First-principles data

V_S near the a-HfO<sub>2</sub>/1L-WS<sub>2</sub> interface, 1.5 Å into the monolayer WS2 from interface 2, total charge +1, reaction: H in the S vacancy → the vacancy + H on a nearby anion | r²SCAN+rVV10 + transition-state theory with a kT/h prefactor (remark: one path at one site in one model; not checked against measurements) | log10 of the zero-point-corrected forward rate per second (at 125 °C) -10.7 | log10 of the zero-point-corrected forward rate per second (at 400 °C) -0.8
amorphous In-Ga-Zn-O (In:Ga:Zn = 3:1:1), O atom (bonded to 4 In; 2.95 Å from the defect) at interstitial H (charge +1; as a hydroxyl; nearest metals Zn at 2.3 Å, Zn at 2.5 Å, In at 2.6 Å, In at 2.8 Å and In at 2.8 Å) | DFT-r2SCAN (remark: not checked against measurements; a learned potential made the glass; includes a lasting rearrangement of the glass; without the cell's charged background, about 0.2 eV higher per unit of positive charge; with the core hole its sign may differ) | initial-state O 1s binding-energy shift (relative to its element's mean in the defect-free film) -0.17 eV | initial-state O 1s binding-energy shift (relative to the same atom without the defect) -0.28 eV
β-Ga2O3 (space group C2/m), interstitial Al, charge +3, no free-carrier scattering, 1e20 defects/cm³, 300 K, relaxation-time approximation | HSE06 (partly with r²SCAN force constants) + T-matrix and Boltzmann transport (remark: the same calculation in r2SCAN missed its lab check on dopants that give free carriers; the defect's scattering is probably a little low) | phonon frequency (below which 50% of the heat is carried) 1.8 THz | phonon mean free path (below which 50% of the heat is carried) 84 nm
Ta<sub>5</sub>N<sub>6</sub> (space group P6<sub>3</sub>/mcm), Co interstitial migration | HSE06 on r²SCAN geometries (remark: not checked against measurements; a lower path may be missing; may be a little too low, as the path may rely on the cell's periodic images; a hybrid on so coarse a k-mesh is unreliable in a metal) | migration barrier (within the (001) plane) 3.61 eV
wurtzite AlN, Hf-vacancy pair (HfAl–VN), net spin 1 μB at charge +1 and 2 μB at charge 0 | HISS (remark: this method missed its lab check) | transition level above valence band (+1/0) 3.85 eV | transition level below conduction band (+1/0) 2.77 eV
RuSi (space group Pm-3m), dissolved In, rich limits set by the pure elements or spontaneous vacancies, ignoring other compounds | RPBE on r²SCAN geometries (remark: the same calculation in r2SCAN missed its lab check) | equilibrium activation energy of diffusion by Si vacancies, from its most stable site (Ru-rich) 1.92 eV | equilibrium activation energy of diffusion by Si vacancies, from its most stable site (Si-rich) 2.39 eV
diffusion of the pair of substitutional P and a vacancy on Ru sites along the Σ7 (321)[-111] symmetric tilt grain boundary in CsCl-type RuAl | DFT-PBEsol (remark: not checked against measurements; the defect's lowest form includes an antisite, and might come apart; a path might leave an antisite behind) | migration barrier (along [-111]) 2.97 eV | migration barrier (along [1-45]) 2.97 eV | migration barrier in the easiest direction minus the bulk's 0.48 eV | migration barrier in the easiest direction minus the bulk's, plus the segregation energy -2.22 eV
monoclinic ZrO2 (space group P21/c), C on O's site next to Y on Zr's site, charge +3, at a 3-fold site of O, C1 symmetry, local vibrational mode: the 2nd highest of 3, mainly a stretch of O-C | RPBE at r²SCAN's lattice (remark: its lab check passed, but had no case like this) | harmonic wavenumber 1147 cm-1
zircon-type ZrSiO<sub>4</sub>, substitutional Ba on the Zr site (BaZr), in the growth that favours it most, with chemical potentials relative to the elements of -5.82 eV for Ba and -9.04 eV for Zr | r²SCAN with HSE06 band edges (remark: not checked against measurements) | formation energy with Fermi level at valence band top (charge -2) 9.96 eV | formation energy with Fermi level in mid gap 3.51 eV
Al<sub>2</sub>MgO<sub>4</sub> spinel, substitutional Sn on the Mg site (SnMg), with the pure elements as reservoirs | r²SCAN with HSE06 band edges (remark: not checked against measurements) | formation energy with Fermi level in mid gap 5.19 eV | most stable charge with Fermi level in mid gap 2 e
monoclinic HfO<sub>2</sub> (space group P2<sub>1</sub>/c), substitutional vanadium on the Hf site, charge 0, spin 1/2, about C1 symmetry, nucleus: Hf with 7 O at 2.04 to 2.24 Å, 3.39 Å from the atom with the most spin | DD-PBE0 on HSE06 geometries (remark: hardly checked against measurements for such a metal; the isotropic part lacks core polarization) | isotropic ¹⁷⁷Hf hyperfine coupling a 12.0 MHz | axial ¹⁷⁷Hf hyperfine coupling b (A∥ = a + 2b) 0.56 MHz
GaInZnO<sub>4</sub> (space group R3m), substitutional Ag on the Zn site (AgZn) | DFT-HSE06 (remark: less sure for a partly filled d or f shell; a charge may not be stable; the carriers may be the host's own; the host's gap may be too narrow) | transition level above valence band (+2/+1) 0.05 eV
SiH<sub>3</sub>CH<sub>3</sub>* dissociating to CH<sub>3</sub>* + SiH<sub>3</sub>* on Ni/Si-terminated NiSi(111) carrying 0.6 preadsorbed iPr-dad per square nanometre, 1.54 nm² cell, iPr-dad: 1,4-diisopropyl-1,4-diazabutadiene | harmonic transition-state theory on optB88-vdW//rev-vdW-DF2 (remark: the same calculation in rev-vdW-DF2 missed its lab check on clean surfaces' barriers; a lower path, on which other bonds change too, may exist) | log10 of the backward rate constant in s⁻¹ (300 °C, per site at unit coverages) -13.5 | log10 of the reaction probability per collision from the gas (300 °C, if the layer doesn't block it) -14.7
intermediate of H<sub>2</sub>O<sub>2</sub>-mediated oxidation of the Si–Ge bond of Si(OH)<sub>3</sub>–Ge(GeH<sub>3</sub>)<sub>3</sub>, a cluster model of SiGe, in water, 3 further explicit waters, etchant at 1 mol/L, multistep oxidation; at this point: adduct | ωB97M-V/SMD//B3LYP-D4 | Si-Ge Wiberg bond order (bond to the leaving group) 0.78 | intrinsic atomic orbital charge on the central Si 1.59 e | intrinsic atomic orbital charge on the leaving Ge -0.23 e
reaction HCOOH* → HCO* + OH* on Ru(0001) precovered with 1.3 dmbd per nm², 1.59 nm² cell, dmbd: 2,3-dimethylbutadiene | rev-vdW-DF2 | C-O distance in the transition state (breaking bond) 1.97 Å | magnitude of the transition state's imaginary frequency (rigid slab) 284 cm-1 | net Bader charge on the adsorbate in the transition state -0.82 e | zero-point correction to the forward barrier -0.06 eV
HfCp(NMe2)3 adsorbed on bare TiN(111), ending in Ti, coverage 0.68 per nm², intact | r²SCAN+rVV10 (remark: partly dissociated, with a bond stretched by over 18%; may include a change of the slab's magnetic state; the slab's magnetism is unchecked; the slab's magnetism is probably much exaggerated; at best metastable, as a reacted form is lower in r2SCAN+rVV10) | deformation energy of the surface 0.36 eV | deformation energy of the adsorbate 7.68 eV | interaction energy of the deformed adsorbate and surface -13.02 eV | nonlocal dispersion term of the adsorption energy -1.30 eV
Re (space group P63/mmc), free-standing 2.9 nm thick (0001) film, 13 atomic layers, 300 K, current along [11-20] | DFT-r2SCAN (remark: not checked against measurements; a lower magnetic state may have been missed) | ballistic conductance per width 40.6 G₀/nm | ballistic conductance per cross-sectional area 1.08 ×10¹⁵ S/m² | ratio to the bulk's ballistic conductance per area 0.976 | ratio to the bulk's conductivity (at the same constant relaxation time) 0.950
gaseous WCl5(NiPr2), name: pentachloro(diisopropylamido)tungsten | binary-encounter-Bethe (BEB) theory on Hartree-Fock orbitals with an ωB97M-V threshold (remark: not checked against measurements) | total electron-impact ionization cross section at 70 eV 35.5 Å² | total electron-impact ionization cross section at 100 eV 34.6 Å² | total electron-impact ionization cross section at 200 eV 27.5 Å² | total electron-impact ionization cross section at 500 eV 16.1 Å² | total electron-impact ionization cross section at 1000 eV 9.71 Å²
clean Cu(111) surface, O atom (bonded to C and Si, and to Cu of the surface) of intact adsorbed Si(OEt)4, coverage 0.67 per nm² | RPBE ΔSCF on r²SCAN+rVV10 geometries (remark: its lab check passed, but had no case like this) | core-level O 1s binding energy (from the Fermi level, calibrated to one measured line) 532.63 eV
diamond(111), with one H on each top C atom, after replacing 9.1 H per nm² by F, removal of one surface atom as CF2(g), 0.88 nm² cell | HSE06//r²SCAN+rVV10 (remark: not checked against measurements; an upper bound) | removal energy (at the easiest site found, with any ligands taken from the surface) 8.86 eV
clean (100) surface of silicon with p(2×2) ordering of buckled dimers, C atom (bonded to 3 H and C; one of 9 alike) of intact adsorbed Ta(NtBu)(NEt2)3, coverage 0.42 per nm² | HSE06 ΔSCF on r²SCAN+rVV10 geometries (remark: its lab check passed, but had no case like this; at best metastable, as a reacted form is lower) | core-level C 1s binding energy (from the vacuum level of the adsorbate-free surface, calibrated to one measured line) 290.25 eV
bare C54-TiSi2(001), Si atom (bonded to 3 H and N, and to Ti of the surface) of intact adsorbed SiH3(NiPr2), coverage 0.64 per nm² | PBEsol ΔSCF on r²SCAN+rVV10 geometries (remark: its lab check passed, but had no case like this; the thin slab distorts; the surface is metastable, as it has a lower form; a bond of the surface opens) | core-level Si 2p3/2 binding energy (from the Fermi level, calibrated to one measured line) 100.28 eV | core-level Si 2p3/2 binding-energy shift (relative to the substrate's own line) 1.12 eV
subsurface B_i in NiSi<sub>2</sub>(111) (Si termination), 2.0 B atoms/nm², most stable site up to 2.58 Å deep | RPBE on rescaled rev-vdW-DF2 geometries (remark: the same calculation in rev-vdW-DF2 missed its lab check on pure metals; a host atom moved far off its site; metastable, as a structure with a displaced host atom lies lower) | absorption energy (B taken from gaseous BH3 minus 3/2 H2, negative if exothermic) 1.48 eV | energy relative to B on the surface 0.41 eV
gas-phase dissociative electron attachment e⁻ + SeH(OSiMe3) → Se(OSiMe3)⁻ + H | CCSD(T)//ωB97X-D3(BJ) (remark: not checked against measurements) | thermochemical threshold energy at 0 K 0.89 eV
H<sub>3</sub>O⁺-assisted hydrolysis of Al(OH)F(H<sub>2</sub>O)–OAl(OH)<sub>2</sub>(H<sub>2</sub>O) (a cluster mimicking Al<sub>2</sub>O<sub>3</sub>) at the Al–O bond in water, 3 further explicit waters, etchant at 1 mol/L, hydrolysis | ωB97M-V/C-PCM//B3LYP-D4 (remark: this method missed its lab check; includes the metal's uptake of water; the metal may hold too few waters; forms with a further bridge, which can be much lower, were left out) | Gibbs energy of the product complex relative to the separated reactants (25 °C) -54.7 kJ/mol
splitting of SiCl(CH<sub>3</sub>)<sub>3</sub>* into co-products SiCl(CH<sub>3</sub>)<sub>2</sub>* and CH<sub>3</sub>* on the (110) face of tungsten | RPBE//rev-vdW-DF2 (remark: not checked against measurements) | reaction energy (each species adsorbed separately) -0.73 eV
isolated Bi adatom at the A-type step (square microfacet) of Ag(111) | transition-state theory on r²SCAN+rVV10 (remark: this method missed its lab check on barriers) | rate per path of descending the step by a hop (25 °C) 34 s⁻¹ | rate per path of descending the step by a hop (100 °C) 4300 s⁻¹ | rate per path of descending the step by a hop (250 °C) 1.1e+06 s⁻¹ | rate per path of descending the step by a hop (400 °C) 2.4e+07 s⁻¹
Ta<sub>2</sub>N (space group P-31m), vacancy-mediated Rh diffusion, on Ta's site, paired with a vacancy of Ta | PBEsol on r²SCAN geometries (remark: not checked against measurements; activation energies built on it missed their lab check) | migration barrier (within the (001) plane) 3.37 eV | upper bound on the migration barrier (in all three dimensions) 3.87 eV | top of the highest hop in which the guest moves (above the lowest guest-vacancy pair) 1.83 eV
gas-phase oxidative addition WCp2 + Cl2 → WCp2Cl2 | transition-state theory with Eckart tunneling on PBE0-D3(BJ)//ωB97X-D3(BJ) (remark: the same calculation in ωB97M-V missed its lab check on rates; needs a change of spin, so may be far slower; overstated, as the saddle lies below the reactants; may be far slower at low pressure; strong spin-orbit coupling is left out) | log10 of the rate constant in cm³ molecule⁻¹ s⁻¹ (100 °C, triplet path, high-pressure limit) -11.2 | log10 of the rate constant in cm³ molecule⁻¹ s⁻¹ (200 °C, triplet path, high-pressure limit) -11.5 | log10 of the rate constant in cm³ molecule⁻¹ s⁻¹ (300 °C, triplet path, high-pressure limit) -11.6 | log10 of the rate constant in cm³ molecule⁻¹ s⁻¹ (400 °C, triplet path, high-pressure limit) -11.7
gaseous Si(vinyl)4, name: tetravinylsilane | binary-encounter-Bethe (BEB) theory on Hartree-Fock orbitals with an ωB97M-V threshold (remark: this method missed its lab check) | peak total electron-impact ionization cross section 22.2 Å²
hydroxylated (110) face of rutile SnO<sub>2</sub> with 4.7 terminal OH and 4.7 bridging OH per nm², reaction O-SnMe3* + H2O → O-SnMe2(OH)* + CH4 (co-reactant's ligand exchange; following O-H* + SnMe4 → O-SnMe3* + CH4; the grafted Sn is bonded to one O of the surface), 1.29 nm² cell | r²SCAN+rVV10 (remark: this method missed its lab check on barriers; other bonds change too; sensitive to the slab's thickness) | activation barrier (from the adsorbed state) 1.44 eV | transition-state energy (relative to the separated reactants) 0.70 eV | reverse barrier (from the adsorbed products) 1.96 eV
As dangling bond (backed by two Ga and one As) with added F near the interface of Al2O3 on As-terminated GaAs(001), 1.2 Å into the GaAs from interface 2, the lower As-terminated (001) face of GaAs against Al2O3 | DFT-r2SCAN (remark: one site in one model; the site was built around H, so may be tight; a lower structure may be missing; the passivant doesn't stay bonded at the defect; the defect moves or rebonds away from this site; not checked against measurements) | binding energy (positive if bound) relative to a free F atom (charge -1 before and after) 3.76 eV | binding energy (positive if bound) relative to a free F atom (Fermi level at the VBM of GaAs) 4.14 eV